LaYO3 (No. 11)
functional: GW (G₀W₀@HSE06)
calculated Eg^dir: 4.292 eV

chalcopyrite AgAlS2
functional: DD-PBE0
calculated Eg^dir: 3.238 eV
measured: band gap 3.13 eV (chalcopyrite)